Compound & Symmetry & Case & Functional & Remark & Result \\
\hline
SiClI2* dissociation to SiClI* + I* on Ni-terminated δ-Ni2Si(100) (cell axes ordered b < a < c) & - & - & harmonic transition-state theory on optB88-vdW//rev-vdW-DF2 & the same calculation in rev-vdW-DF2 missed its lab check on barriers; a bond is so stretched that an adsorbate may be little more than its pieces; the path may not begin at the reactant's pose; no saddle was found on the path & log10(k_1/s⁻¹), forward step, T = 200 °C 12.0; log10(k_1/s⁻¹), forward step, T = 300 °C 12.3; log10(k_1/s⁻¹), forward step, T = 400 °C 12.5 \\
HBr-mediated In–P bond scission in the InP model cluster In(OH)2(H2O)-PH2 in water & - & 3 further explicit waters, etchant at 1 mol/L, its parts already together, a path on which the metal first binds the new group & ωB97M-V/C-PCM//B3LYP-D4 & this method missed its lab check; a lower path may exist; the metal has fewer neighbors than in many solids, so may react far more easily than its film; the metal may hold too few waters; ωB97M-V's barriers on metals are below measured ones & Δ‡G at 25 °C (greatest increase from the reactants or any preceding local minimum) 134.9 kJ mol⁻¹; log10 of the reaction rate per bond in 1/s from the Eyring equation at 25 °C with the preassociated etchant complex at 1 M -10.8 \\
gas-phase reaction Mo(CO)5(thf) → Mo(CO)5 + THF & - & thf: tetrahydrofuran & ωB97M(2)//PBE0-D3(BJ) & this method missed its lab check & bond dissociation enthalpy (BDE) at 298 K 112.2 kJ mol⁻¹ \\
interstitial O in amorphous In-Ga-Zn-O with an In:Ga:Zn atomic ratio of 10:1:1 & - & at a site where it rests at charge 0 as a peroxide ion, with O bonded to Ga at 1.86 Å, In at 2.40 Å, and O bonded to Zn at 2.19 Å, In at 2.20 Å, In at 2.22 Å & HSE06 (relaxed in HSE06) & a learned potential made the glass; not checked against measurements, and a related check on crystals missed; the RPA puts such levels lower in energy; one site in one model & E_c − ε(0/-2) 0.94 eV \\
pristine Si(001)(2×1) & - & band of the scissor of BH2 bonded to Si (one mode per cell) at the reacting site after the step BH3(g) → BH2* + H* (at the two atoms of one dimer (bare Si and bare Si)), 2.4 nm² cell & r2SCAN+rVV10 & not checked against measurements; this method's intensities are noisy on Si and Ge, and weak ones by twofold or more; the product may have lower forms & per-cell infrared absorption intensity for light polarized normal to the surface 15 km/mol \\
initial complex of RhCl(PF3)2 with Zn(C2H5)2 on the gas-phase ligand-exchange pathway to Rh(C2H5)(PF3)2 + Zn(C2H5)Cl & - & singlet & r2SCAN-D4//ωB97X-D3(BJ) & not checked against measurements & enthalpy at 298 K with respect to the infinitely separated reactants -89.8 kJ mol⁻¹ \\
GaN (gallium nitride) & P63mc, #186 & glide on (11-22) with slip vector 1/3[-1-123], between atomic planes 1.02 Å apart & PBEsol on r2SCAN geometries & not checked against measurements & γ_us (normal and lateral relaxation) 3130 mJ/m² \\
vacancy-compensated Mn-doped Pca2₁ ZrO2, Mn on 3.12% of cation sites and vacancies on 1.56% of O sites & - & stress-free, one quasi-random Zr31MnO63 cell, uniform polarization reversal through the tetragonal structure & r2SCAN+rVV10 & - & average relative displacement of anions and cations on polarization reversal 0.540 Å; path-averaged effective charge of an anion -1.97 e \\
gas-phase reaction [Li(NMe2)]2 → 2 Li(NMe2) & - & - & a collision-limit estimate on ωB97M-V//PBE0-D3(BJ) & not checked against measurements & upper-bound log10 k(p→∞) at 200 °C, with k in s⁻¹ -6.8; upper-bound log10 k(p→∞) at 300 °C, with k in s⁻¹ -2.3; upper-bound log10 k(p→∞) at 400 °C, with k in s⁻¹ 0.8 \\
ionizing electron–Mg(SH)2 collision in the gas phase that yields the Mg(SH) cation, a neutral SH fragment and 2 free electrons & - & - & PBE0-D3(BJ)//ωB97X-D3(BJ) & not checked against measurements & 0 K thermochemical threshold energy 10.81 eV \\
amorphous InGaZnO4 with a surface OH density of 6.9 nm⁻² & - & surface Zn atom (bonded to 4 O; 1.0 Å below the adsorbate-free surface's top heavy atom; one of 2 alike) beside intact adsorbed SiF4, coverage 0.86 per nm² & HSE06 ΔSCF on r2SCAN+rVV10 geometries & its lab check passed, but had no case like this; one small patch, and a learned potential made the glass; the surface is metastable, as it has a lower form; a bond of the surface opens & ΔE_B(Zn 2p3/2) relative to the substrate line 0.49 eV \\
hydroxylated monoclinic ZrO2(-111), with 4.5 bridging OH per nm² & - & surface O atom (bonded to 3 Zr; 1.2 Å below the surface's top heavy atom; one of 9 alike) & r2SCAN ΔSCF on r2SCAN+rVV10 geometries & its lab check passed, but had no case like this & O 1s BE (vs. E_vac, one-point calibration to experiment) 534.07 eV; ΔE_B(O 1s) relative to the substrate line -0.59 eV; O 1s core-level shift excluding final-state screening, relative to the same line of the substrate -0.53 eV; O 1s final-state shift vs. the substrate line -0.06 eV \\